Formula; Symmetry; Functional; Remark; top zone-centre optical mode [1/cm]
monoclinic TlGaCl2F4; #12; GGA-PBEsol; without LO-TO splitting; 496